DFT results

According to LAK on r²SCAN geometries, a Zn atom (bonded to 5 O; 3.54 Å from the defect) at interstitial H (charge -1; as H on metal; nearest metals Zn at 1.6 Å, Zn at 1.7 Å, Ga at 2.7 Å, Zn at 3.1 Å and In at 3.1 Å) in amorphous InGaZnO4 of low density (5.24 g/cm³) (remark: such values missed their lab check; a learned potential made the glass; usually not the lowest form at this charge) has a ⁶⁷Zn C_Q of -21.7 MHz.
At the DFT (r2SCAN) level, a Zn atom (bonded to 4 O at 1.92 to 2.00 Å) in amorphous mixed oxide of indium, gallium and zinc in the atomic proportions 5:1:3 (defect-free, quenched sample 3) (remark: such values missed their lab check; a learned potential made the glass) shows a ⁶⁷Zn C_Q of 16.2 MHz and an electric-field-gradient (EFG) asymmetry η of 0.65.
At the DFT (r2SCAN) level, a Zn atom (bonded to 5 O; 3.72 Å from the defect) at an O vacancy holding two H (charge 0; as two H on metals; the missing O was bonded to 1 Ga and 3 Zn; nearest metals Ga at 1.9 Å, Zn at 2.0 Å, Zn at 2.0 Å, Zn at 2.3 Å and Ga at 3.4 Å) in amorphous mixed oxide of indium, gallium and zinc in the atomic proportions 1:3:6 (remark: such values missed their lab check; a learned potential made the glass) shows a ⁶⁷Zn C_Q of 11.7 MHz and an electric-field-gradient (EFG) asymmetry η of 0.64.
At the DFT (r2SCAN) level, a Zn atom (bonded to 4 O; 3.50 Å from the defect) at an O vacancy holding one H (charge +1; as H on metal; the missing O was bonded to 1 In and 3 Zn; nearest metals Zn at 1.9 Å, Zn at 2.0 Å, In at 2.4 Å, Zn at 2.8 Å and Zn at 3.1 Å) in indium zinc oxide (amorphous, 1 In per 5 Zn) (remark: such values missed their lab check; a learned potential made the glass) shows a ⁶⁷Zn C_Q of 13.9 MHz and an electric-field-gradient (EFG) asymmetry η of 0.44.
According to DFT (r2SCAN), a Zn atom (bonded to 4 O; to 5 O without the defect; 2.38 Å from the defect) at an O vacancy holding one H (charge +1; as H on metal; the missing O was bonded to 1 In, 2 Ga and 1 Zn; nearest metals Ga at 1.8 Å, Ga at 2.1 Å, In at 2.2 Å, Zn at 2.4 Å and Zn at 3.6 Å) in amorphous mixed oxide of indium, gallium and zinc in the atomic proportions 1:2:1 (remark: such values missed their lab check; a learned potential made the glass) has a ⁶⁷Zn C_Q of 25.1 MHz and an electric-field-gradient (EFG) asymmetry η of 0.64.
At the LAK on r²SCAN geometries level, a Zn atom (bonded to 4 O; 3.12 Å from the defect) at an O vacancy (charge 0; the missing O was bonded to 1 In, 1 Ga and 1 Zn; nearest metals In at 1.1 Å, Zn at 1.8 Å, Ga at 2.9 Å, Zn at 3.1 Å and Zn at 3.3 Å) in amorphous mixed oxide of indium, gallium and zinc in the atomic proportions 1:1:4 (remark: such values missed their lab check; a learned potential made the glass) shows a ⁶⁷Zn C_Q of -12.8 MHz.
At the LAK on r²SCAN geometries level, a Zn atom (bonded to 4 O at 1.90 to 2.35 Å) in amorphous In-Ga-Zn oxide (In:Ga:Zn = 4:2:3) (defect-free, quenched sample 4) (remark: such values missed their lab check; a learned potential made the glass) shows a ⁶⁷Zn C_Q of 31.3 MHz.
At the HSE06 on r²SCAN geometries level, a Zn atom (bonded to 5 O at 2.01 to 2.10 Å) in amorphous mixed oxide of indium, gallium and zinc in the atomic proportions 3:1:1 (defect-free, quenched sample 4) (remark: such values missed their lab check; a learned potential made the glass) shows a ⁶⁷Zn C_Q of 8.8 MHz.
According to DFT (r2SCAN), a Zn atom (bonded to 4 O; 3.60 Å from the defect) at an O vacancy holding one H (charge -1; as H on metal; the missing O was bonded to 1 Ga and 3 Zn; nearest metals Zn at 1.5 Å, Zn at 1.6 Å, Zn at 1.8 Å, Zn at 2.0 Å and Zn at 3.3 Å) in gallium zinc oxide (amorphous, 1 Ga per 2 Zn) (remark: such values missed their lab check; a learned potential made the glass; metals trap two of the electrons, and in HSE06 such forms are almost never as stable as charge +1) has a ⁶⁷Zn C_Q of -22.0 MHz and an electric-field-gradient (EFG) asymmetry η of 0.64.
At the DFT (r2SCAN) level, a Zn atom (bonded to 4 O; 3.54 Å from the defect) at an O vacancy (charge 0; the missing O was bonded to 4 In; nearest metals In at 1.7 Å, In at 1.8 Å, In at 2.5 Å, Zn at 2.9 Å and In at 2.9 Å) in amorphous In-Zn oxide (In:Zn = 1:2) (remark: such values missed their lab check; a learned potential made the glass; includes a lasting rearrangement of the glass) shows a ⁶⁷Zn C_Q of -13.1 MHz and an electric-field-gradient (EFG) asymmetry η of 0.36.
At the r²SCAN with semicore states level, a Zn atom (bonded to 4 O at 1.91 to 2.22 Å) in amorphous mixed oxide of indium, gallium and zinc in the atomic proportions 2:1:3 (defect-free, quenched sample 2) (remark: such values missed their lab check; a learned potential made the glass) shows a ⁶⁷Zn C_Q of 31.1 MHz.
According to LAK on r²SCAN geometries, a Zn atom (bonded to 4 O at 1.94 to 2.03 Å) in amorphous mixed oxide of indium, gallium and zinc in the atomic proportions 1:1:2 (defect-free, quenched sample 2) (remark: such values missed their lab check; a learned potential made the glass) has a ⁶⁷Zn C_Q of 23.2 MHz.